DFT results

formula; symmetry; system; method; remark; result
beta-KP₂BiSe₆; -; neutral bismuth on the selenium site (site 5 of 6), 40 atoms/cell; TASK; -; "total spin moment m_s of the cell 1 Bohr magnetons; maximum local spin moment 0.419 Bohr magnetons"
MgZrAl; -; film, in (10-10) orientation,, approximately 14 Å thick, indexed in the ordered unit cell, with Ga on the outermost Al sites; DFT-PBEsol; doubtful: the average over energy may be far from the value at the Fermi level itself, and can even change the other way; average DOS within approximately ±0.2 eV of the Fermi level 0.812 states/eV per atom
Ce2Cu2In; P4/mbm; -; DFT-r2SCAN; doubtful: the average over energy may be far from the value at the Fermi level itself, and can even change the other way; average DOS within approximately ±0.4 eV of the Fermi level 3.564 states/eV per atom
ScIn₃GaN₅(11-20) slab; No. 160; 6.9-Å-thick slab; r2SCAN+rVV10; -; calculated band gap E_g 1.10 eV
ordered InP₀.₃₇₅As₀.₆₂₅; No. 156; neutral arsenic-site vacancy (site 2 of 5), 48-atom cell, chemical potentials of the pure elements; DFT (LDA); doubtful: it includes the strain energy of another functional's geometry; E_f 2.52 eV
ordered Si₀.₅Ge₀.₃Sn₀.₂; No. 8; -; DFT-r2SCAN; doubtful: the gap is so narrow that the bands may be inverted; CBM effective mass 0.21 mₑ
W5RuPt4; P4/mmm; -; r2SCAN+SOC; doubtful: it includes the strain energy of another functional's geometry; formation energy from the elements -0.12 eV/atom
V₂WRh(110) slab; No. 123; 4.3-Å-thick slab; DFT (LDA); doubtful: it includes the strain energy of another functional's geometry; surface energy 2.95 J/m²
Pd₂Ni₂GeSi; No. 99; cobalt-on-nickel substitution, on 1 of 8 sublattice sites; DFT-HSE06; -; substitutional energy 0.78 eV
scheelite-type barium tungstate; -; gadolinium-on-tungsten substitution, on 1 of 4 sublattice sites; DFT-HSE06; -; substitutional energy 6.22 eV
Sc₁₀CoNi; No. 2; -; DFT-r2SCAN; -; formation energy from the elements -0.10 eV/atom
Ag₅Cu(10-10) slab; No. 164; 12.3-Å-thick slab; DFT-HSE06; doubtful: it includes the strain energy of another functional's geometry; surface energy 0.84 J/m²
Sr₂HgAsSb(100) slab; No. 36; 4.6-Å-thick slab; DFT-HSE06; -; "average nearest-neighbor distance ⟨d_NN⟩ 2.866 Å; slab thickness between the outermost nuclei 3.163 Å; min. internuclear distance 2.714 Å"
ScBiS₃(100) slab; No. 11; 6.1-Å-thick slab; DFT-HSE06; -; E_vac − E_VBM 6.44 eV
Ba₂HgAsBi; No. 36; -; HSE12; -; calculated lowest direct bandgap 0.296 eV
Y₆Ga₂SeS₁₁; No. 8; -; DFT-HSE06; -; "density 3.981 g/cm^3; average nearest-neighbor distance ⟨d_NN⟩ 2.487 Å; unit-cell parameter a 13.31 Å; lattice parameter b 10.69 Å; length of lattice vector c 6.477 Å; β angle of the conventional unit cell 90.17 °"
Ba2CaAlGaP4; Cm; -; DFT-PBEsol; -; formation energy from the elements -0.95 eV/atom
IrPt(100) slab; No. 129; 8.2-Å-thick slab; DFT-r2SCAN; -; work function Φ 5.21 eV
Hf3NbCN2; I4mm; -; DFT-r2SCAN; -; average DOS within approximately ±0.4 eV of the Fermi level 0.402 states/eV per atom
Nb₄CoNi₅Al₂; No. 38; -; DFT-PBEsol; -; atomic volume 13.1 Å³/atom
TiPdTe₄; No. 164; -; r2SCAN+SOC; -; average DOS within approximately ±0.4 eV of the Fermi level 0.600 states/eV per atom
ZnAlPS(11-20) slab; No. 160; 5.7-Å-thick slab; DFT-PBEsol; -; E_vac − E_VBM 5.74 eV
BeGeN2; I-42d; -; DFT-r2SCAN; -; atomic volume 9.2 Å³/atom
ordered Hf₀.₅Ti₀.₅Zn; No. 225; gold-on-zinc substitution, on 1 of 16 sublattice sites; DFT-r2SCAN; -; average DOS within approximately ±0.4 eV of the Fermi level 0.618 states/eV per atom